## Cr2SeTe [P4mm], sheet, 1 layer
rev-vdW-DF2 results
remark: doubtful
work function φ: 4.02 eV

## In3AsP2 (110) surface [P4mm, No. 99], slab thickness = 8.5 Å
PBE results
work function φ: 4.31 eV

## hexagonal sodium bismuthide (0001) surface [P6_3/mmc, No. 194], slab thickness = 14.0 Å
PBEsol results
work function φ: 3.76 eV

## ScInN2 (10-10) surface [R-3m, No. 166], slab thickness = 5.6 Å
r2SCAN results
work function φ: 4.66 eV

## Ta3Ti [Fm-3m], (110) surface, 7.0 Å film
optB88-vdW results
work function φ: 4.41 eV

## TiNbO4 (100) surface [I-4m2, No. 119], slab thickness = 7.8 Å
PBEsol results
work function φ: 3.83 eV

## rock-salt yttrium bismuthide (110) surface, slab thickness = 13.2 Å
LDA results
work function φ: 4.10 eV

## PtNiSi (110) surface [F-43m, No. 216], slab thickness = 9.7 Å
LDA results
work function φ: 5.19 eV

## tantalum carbide (TaC) [F-43m, No. 216], (110) surface, slab thickness = 5.1 Å
PBEsol results
work function φ: 4.09 eV
experimental value: TaC (Fm-3m): work function = 3.8 eV

## β-molybdenum monoboride (001) surface [Cmcm, No. 63], slab thickness = 6.1 Å
PBE results
work function φ: 4.30 eV

## L11 PtCo (11-20) surface [R-3m, No. 166], slab thickness = 6.8 Å
PBE results
work function φ: 4.78 eV

## IrPtGe2 (100) surface [Pmn2_1, No. 31], slab thickness = 3.7 Å
PBEsol results
work function φ: 4.83 eV

## Mo6C5 (110) surface [C2/m, No. 12], slab thickness = 13.3 Å
PBE results
work function φ: 3.95 eV

## Hf2TiCN2 (010) surface [Imm2, No. 44], slab thickness = 6.8 Å
PBE+rVV10L results
work function φ: 2.87 eV

## HfGa (11-20) surface [P-6m2, No. 187], slab thickness = 10.9 Å
PBE results
work function φ: 3.25 eV

## NiAs-type manganese telluride (11-20) surface, slab thickness = 4.2 Å
PBE results
remark: not the ground state
work function φ: 4.83 eV
experimental value: MnTe (P63/mmc): work function = 5.14 eV (film, UPS)

## CsMn2P2 (101) surface [I4/mmm, No. 139], slab thickness = 7.3 Å
PBEsol results
work function φ: 3.80 eV

## Co2AlSi2 [P-3m1], (0001) surface, 13.9 Å film
PBEsol results
work function φ: 4.99 eV

## TaSiC2 [R3m], (11-20) surface, 9.6 Å film
PBE results
work function φ: 4.00 eV

## Ta2NbN3, (10-10) film, about 14 Å thick (on the ordered crystal's own axes), with C for the outermost N
RPBE results
work function φ: 4.28 eV

## IrCo2Pt (100) surface [I-4m2, No. 119], slab thickness = 5.5 Å
PBE results
work function φ: 4.73 eV

## Si3GeC2 (010) surface [Cc, No. 9], slab thickness = 15.1 Å
PBEsol results
work function φ: 4.89 eV

## VWN2 [Imm2], (100) surface, 8.5 Å film
r2SCAN results
work function φ: 4.60 eV

## γ-TiCu (001) surface [P4/nmm, No. 129], slab thickness = 11.7 Å
PBE results
work function φ: 4.19 eV